Sc14Hf14Ir19Pd2 (P-1) (middle pair) was studied in SevenNet-0 (machine-learned potential) (remark: doubtful: the cells may differ in a second way, such as a distortion that only some of them made, so their differences needn't come from the stated change), where its pairwise interaction energy ΔE_int (positive = repulsive) equals 0.021 eV.
Within HSE, Mn2ZnGa9 (P1) (middle pair) (remark: doubtful: it includes the strain energy of another functional's geometry) is found to have a pairwise interaction energy ΔE_int (positive = repulsive) of 0.001 eV.
WAu9Sn2 (P1) (close pair) was studied in HSE (remark: doubtful: it includes the strain energy of another functional's geometry), where its pairwise interaction energy ΔE_int (positive = repulsive) equals -1.722 eV.
Within GGA-PBEsol, HfW₂MoSi₇As (Cmmm, #65) (two widely spaced dopants) (remark: doubtful) is found to have a pairwise interaction energy ΔE_int (positive = repulsive) of 0.097 eV.
Within HSEsol+SOC, Ru2Al11Pb (P1) (middle pair) (remark: doubtful: it includes the strain energy of another functional's geometry) is found to have a pairwise interaction energy ΔE_int (positive = repulsive) of -0.134 eV.
Within r²SCAN, Ge23Se (P1) (close pair) (remark: doubtful: the cells may differ in a second way, such as a distortion that only some of them made, so their differences needn't come from the stated change) is found to have a pairwise interaction energy ΔE_int (positive = repulsive) of -1.003 eV.
TaIr₈Al₂₇ (R3m, #160) (two widely spaced dopants) was studied in r²SCAN+SOC (remark: doubtful: it includes the strain energy of another functional's geometry), where its pairwise interaction energy ΔE_int (positive = repulsive) equals 0.514 eV.
La₆Pd₁₂PtZn₄ (Im3̄m, #229) (two widely spaced dopants) was studied in HSE (remark: doubtful: it includes the strain energy of another functional's geometry), where its pairwise interaction energy ΔE_int (positive = repulsive) equals 0.013 eV.